{"formula": "BaSrAg₂As₂", "sg": "#164", "xc": "PET-OMAD-S (machine-learned potential)", "polycrystalline shear modulus in the Voigt-Reuss-Hill approximation [GPa]": 31.38, "modulus of elasticity (Hill average) [GPa]": 78.16, "C11 [GPa]": 116.8, "C12 [GPa]": 39.39, "C13 [GPa]": 28.78, "C33 [GPa]": 60.45}
{"formula": "V₄GaGe", "sg": "#123", "xc": "MACE-MPA-0 (machine-learned potential)", "polycrystalline shear modulus in the Voigt-Reuss-Hill approximation [GPa]": 73.80, "modulus of elasticity (Hill average) [GPa]": 194.2, "C11 [GPa]": 226.7, "C12 [GPa]": 160.4, "C13 [GPa]": 131.2, "C33 [GPa]": 287.1}
{"formula": "TlGa₃Al₂P₆", "sg": "#156", "xc": "MACE-MPA-0 (machine-learned potential)", "polycrystalline shear modulus in the Voigt-Reuss-Hill approximation [GPa]": 35.78, "modulus of elasticity (Hill average) [GPa]": 93.38, "C11 [GPa]": 127.4, "C12 [GPa]": 57.65, "C13 [GPa]": 46.50, "C33 [GPa]": 164.0}
{"formula": "BiInF6", "sg": "R-3", "xc": "DFT (PBEsol)", "polycrystalline shear modulus in the Voigt-Reuss-Hill approximation [GPa]": 12.69, "modulus of elasticity (Hill average) [GPa]": 24.94, "C11 [GPa]": 22.78, "C12 [GPa]": -10.74, "C13 [GPa]": 8.33}